According to HSE06-D3(BJ)//r²SCAN+rVV10 with a ωB97M-V cluster correction, the reaction N-H* + GeMe4 → N-GeMe3* + CH4 (first ligand exchange) on β-Si3N4(0001) surface with 6.0 NH2/nm² and 6.0 NH/nm² (1.50 nm² cell) (remark: not checked against measurements) has an energy of adsorption of the unreacted species (exothermic taken as negative) of -0.48 eV, a reaction energy from separated reactants to separated products of -0.70 eV, a reaction energy from isolated reactants to adsorbed products (before desorption) of -0.85 eV and a volatile by-product desorption energy of 0.15 eV.
According to DD-PBE0 on HSE06 geometries, B on Si's site next to O on N's site in Si2N2O (Cmc21) (charge +1, spin 1/2, about C1 symmetry, nucleus: N with 1 B at 1.55 Å and 2 Si at 1.82 to 1.84 Å, with the most spin) has an a_iso(¹⁴N) of 34.4 MHz, a ¹⁴N anisotropic hyperfine constant b (A∥ = a + 2b) of 40.2 MHz, a ¹⁴N NQCC of 4.01 MHz and a local spin population from Voronoi analysis of 0.833 electrons.
At the r²SCAN+rVV10//rev-vdW-DF2 level, the reaction CO* → C* + O* on Si/Ti-terminated C54-TiSi2(131) (axes a < b < c) (remark: the same calculation in rev-vdW-DF2 missed its lab check) shows an intrinsic activation energy of the surface step, from the adsorbed reactant of 1.07 eV and an apparent activation energy relative to the gas-phase reactant of -0.86 eV.
At the r2SCAN level, an O atom (bonded to 1 In, 2 Ga and 1 Zn; 3.92 Å from the defect) at interstitial H (charge -1; as a hydroxyl; nearest metals In at 2.6 Å, Zn at 2.6 Å, In at 2.7 Å, Ga at 2.8 Å and Ga at 3.0 Å) in amorphous indium gallium zinc oxide with an atomic ratio of In:Ga:Zn = 3:2:1 (remark: not checked against measurements; a learned potential made the glass; it may ionize in a larger cell; metals trap two of the electrons, and in HSE06 such forms are almost never as stable as charge +1; without the cell's charged background, about 0.2 eV higher per unit of positive charge; with the core hole its sign may differ) shows an O 1s binding energy shift without final-state effects, relative to the O average in the defect-free film of 0.32 eV and an initial-state O 1s core-level binding energy shift relative to the same atom in the defect-free structure of 0.00 eV.
At the r2SCAN level, the Os_N defect in hexagonal TaN (P-62m) (remark: not checked against measurements; may not be converged with the cell's size) shows an E_sol(Os) vs. bulk Os and N2 of 8.87 eV.
At the HSE06 level, the (V_Al + Sc_Al) complex in w-AlN (charge 0, spin 3/2, about Cs symmetry, nucleus: Al with 4 N at 1.87 to 1.89 Å, 1.87 Å from the atom with the most spin, mean of 2 alike, the lower in isotropic coupling's size of 2 such) (remark: the isotropic part lacks core polarization) shows a smallest-magnitude principal component of A(²⁷Al) of -8.03 MHz, an aluminum-27 A-tensor principal value ranked second by magnitude of -9.10 MHz and a largest-magnitude principal component of A(²⁷Al) of -9.21 MHz.
At the rev-vdW-DF2 level, the reaction Ir(MeCp)(cod)* → Ir(cod)* + (MeCp)* on Ir(111) precovered with 5.0 O per nm² (1.61 nm² cell, cod: 1,5-cyclooctadiene) (remark: this method missed its lab check on clean surfaces' barriers; the barrier may be too high, as the path starts above the reactants' lowest state; the saddle is mainly another motion than the bond's breaking) shows an intrinsic activation energy of the surface step, from the adsorbed reactant of 1.15 eV.
At the HSE06-D3(BJ)//r²SCAN+rVV10 level, the reaction GaCl3(g) + NH2* → NH(GaCl2)* + HCl(g) (exchange with a surface group; the two bonds swap partners) at a surface Ga atom on otherwise uncovered (10-10) surface of GaN (a neighbouring N bears H, 1.32 nm² cell) (remark: not checked against measurements; other bonds change too; the saddle covers only part of the step) shows an effective energy barrier including the desorption step (largest climb from any state to any later state) of 3.31 eV.
According to DD-PBE0 on HSE06 geometries, the (Hf_Y + Hf_Y) complex in C-type Y2O3 (charge -1, spin 1/2, on the Y site with 6 O at a mean 2.28 Å and the Y site with 6 O at a mean 2.28 Å, about C1 symmetry, nucleus: Y with 6 O at 2.25 to 2.36 Å, 3.77 Å from the atom with the most spin) (remark: hardly checked against measurements for such a metal; the orbital term is left out, and may be large; the isotropic part lacks core polarization) has a ⁸⁹Y isotropic hyperfine coupling constant of -28.6 MHz and an anisotropic ⁸⁹Y hyperfine parameter b (A∥ = a + 2b) of -3.54 MHz.
According to HSE06 on r²SCAN geometries, copper on the zinc sublattice at a threading mixed dislocation with b = 1/3⟨11-23⟩ in hexagonal ZnO (P6_3mc) (Burgers vector 1/3⟨11-23⟩, line along [0001], glide plane (1-100), lowest core structure found, one defect per 10.4 Å of line) (remark: the same calculation in r2SCAN missed its lab check in Si; may not be converged with the cell's size) has a defect–dislocation binding energy at E_F = E_V + 0.14 eV, positive for attraction of 0.86 eV and a defect–dislocation binding energy at E_F = E_V + 2.45 eV, positive for attraction of 0.86 eV.
At the r²SCAN molecular dynamics level, one impact of a neutral 5 eV Cl atom on amorphous SiO2 with 1.4 free OH groups per nm² (incident along the normal, aimed at a point 0.1 Å from the highest Si atom, on a line that passes 1.28 Å from O at the top and 1.96 Å from H 0.1 Å above the top, slab at 0 K) (remark: one trajectory, not a mean; a learned potential made the glass) shows a max. Cl depth relative to the highest host atom (positive below, negative above) of -0.78 Å, a minimum projectile–H distance along the trajectory of 2.19 Å, a minimum projectile–O distance along the trajectory of 1.94 Å and a minimum projectile–Si distance along the trajectory of 1.90 Å.
According to rev-vdW-DF2 on r²SCAN+rVV10 geometries, the reaction Se-Se + HCl → Se-Cl + H-Se of one molecule with one Se-Se bond in a-GeSe2 (at one 2.34 Å bond picked for a low transition state and for a low product, with the attacked Se bonded to 1 Se and 1 Ge, and the leaving Se to 1 Se and 1 Ge at an angle of 101° to the bond) (remark: barely checked against measurements; a learned potential made the glass; other bonds change too; probably about 0.2 eV too low, to judge by coupled cluster on molecules; the highest of 2 saddles; the attacked bond doesn't fully break; counted from a lower form of the glass) has a ΔE‡ (relative to the separated gas molecule and glass) of 0.85 eV.
According to HSE06//r²SCAN+rVV10, the reaction HCl(g) → HCl(surface, split or whole) on clean (110) surface of rutile-phase GeO2 following HCl adsorption to a coverage of 0.9 molecules/nm² (1.07 nm² cell) (remark: not checked against measurements; sensitive to the slab's thickness) has a mean reaction energy between zero coverage and this coverage of -1.50 eV.
At the r2SCAN level, a Zn atom (bonded to 4 O; 2.42 Å from the defect) at an O vacancy with one H 2.7 Å away (charge -1; as H on metal; the missing O was bonded to 2 In and 1 Ga; the metals nearest to the vacant site are In at 1.5 Å, Ga at 1.7 Å, In at 2.9 Å, Zn at 3.2 Å and In at 3.3 Å) in amorphous indium gallium zinc oxide with an atomic ratio of In:Ga:Zn = 3:1:1 (remark: not checked against measurements; a learned potential made the glass; metals trap two of the electrons, and in HSE06 such forms are almost never as stable as charge +1; includes a lasting rearrangement of the glass; without the cell's charged background, about 0.2 eV higher per unit of positive charge; with the core hole its sign may differ) shows a Zn 1s binding energy shift without final-state effects, relative to the Zn average in the defect-free film of -0.28 eV and an initial-state Zn 1s core-level binding energy shift relative to the same atom in the defect-free structure of 0.20 eV.
At the DD-PBE0 on HSE06 geometries level, the (N_O + Hf_Zr) complex in m-ZrO2 (charge +2, spin 1/2, on the O site with 3 Zr at a mean 2.09 Å, about C1 symmetry, nucleus: Hf with 6 O at 2.06 to 2.25 Å and 1 N at 2.24 Å, part of the defect, 2.24 Å from the atom with the most spin) (remark: the isotropic part lacks core polarization) shows an isotropic hyperfine coupling constant of ¹⁷⁷Hf of -14.8 MHz and a ¹⁷⁷Hf dipolar HFC A_dip (A∥ = A_iso + 2A_dip) of -0.79 MHz.
At the r2SCAN level, an added Zn atom in a-SiBCN (8% H) (charge 0, mean over cells' lowest sites) (remark: not checked against measurements; the glass is a bond-switching model; the guest binds to a flaw of the glass in some cells; the glass settled further in some cells) shows a dissolution energy relative to bulk Zn of -1.02 eV and a solution energy referenced to the isolated Zn atom of -2.49 eV.
At the r²SCAN on HSE06 geometries level, the (V_O + Lu_Hf) complex in monoclinic HfO2 (charge 0, spin 1/2, on the O site with 3 Hf at a mean 2.08 Å, about C1 symmetry, nucleus: O with 3 Hf at 2.05 to 2.11 Å, 2.11 Å from the atom with the most spin) (remark: the sign means little, as η is near 1) shows an electric quadrupole interaction constant eQV_zz/h of O-17 of 1.17 MHz.
At the rev-vdW-DF2 level, an ordered monolayer of the carboxylic acid C11H5F17O2 (R-COOH → RCOO* + H*, R = 1H,1H,2H,2H-perfluorodecyl, H* on a surface anion) on pristine (100) face of MgO (3.25 molecules per nm², 2 per cell) (remark: this kind of calculation missed its lab check) shows a coating thickness t (highest atom of the surface before coating to highest atom of the monolayer, H ignored) of 14.6 Å.
According to HSE06+D3(BJ), an S vacancy with added F near the interface of amorphous Al2O3 on monolayer MoS2 (1.5 Å into the monolayer MoS2 from interface 1) (remark: one site in one model) has a net spin moment, q = +1 of 0.00 Bohr magnetons, a shortest bond length of the F atom, to Mo, charge state +1 of 2.191 Å and an IAO atomic charge of F for the defect in charge state +1 of -0.49 e.
According to r2SCAN, a Si DB (back bonds: 2 Si, 1 O) + H near the HfSiO4/Si(001) interface (0.7 Å into the Si from interface 1, the upper (001) face of Si against HfSiO4) (remark: one site in one model; a lower structure may be missing; the same calculation in HSE06 missed its lab check) has a BE w.r.t. interstitial H at 7.9 Å into Si (BE > 0 if bound, E_F = E_VBM of Si) of 2.25 eV, a binding energy E_b vs. H_i located 7.9 Å into the Si (E_F at mid-gap of Si, positive = bound) of 2.68 eV and a binding energy E_B in the n-type limit (E_F at the Si CBM, reference: H interstitial 7.9 Å into the Si, positive means bound) of 2.65 eV.
According to HISS, a Si dangling bond (backed by two O and one Si) with added CH3 near the interface of SiO2 on Si0.75Ge0.25(110) strained to Si (1.4 Å into the amorphous SiO2 from interface 1) (remark: one site in one model; the site was built around H, so may be tight; a lower structure may be missing; not checked against measurements) has a passivation reaction energy (negative if exothermic) exchanging atoms with graphite and H2 molecules (Fermi level at mid-gap of Si0.75Ge0.25) of -2.27 eV and a passivation reaction energy (negative if exothermic) from CH4, releasing 1/2 H2, Fermi level at mid-gap of Si0.75Ge0.25 of -0.82 eV.
According to optB86b-vdW on r²SCAN geometries, the Be_i defect in hexagonal HfB2 (P6/mmm) (remark: not checked against measurements; may not be converged with the cell's size; it pushes an atom of B off its site) has a dissolution energy of Be, referenced to bulk Be of 6.22 eV.
At the HSE06 level, an interface-adjacent O vacancy for o-HfO2(100) on a-SiO2 (0.6 Å into the amorphous SiO2 from interface 1, total charge +1, reaction: H in the O vacancy → the vacancy + H on a nearby anion) (remark: one path at one site in one model; not checked against measurements) shows a ΔE‡ (forward) of 2.29 eV, an activation energy of the reverse reaction of 0.46 eV and an energy change of the reaction (products minus reactants) of 1.83 eV.
At the RPBE on r²SCAN geometries level, the recoil ejection of GeF from the surface of surface obtained by adding 1.6 HF units per nm² to clean Ge(100) with p(2×2) dimer buckling (kick along the outward normal to the group GeF as a whole, which has 3 Ge-Ge bonds to the surface and whose Ge lies 1.68 Å below the highest atom, 1.28 nm² cell at 0 K) (remark: the same calculation in r2SCAN missed its lab check on differences between elements' cohesive energies) shows a single-point removal energy of neutral GeF with no geometry optimization of 3.94 eV.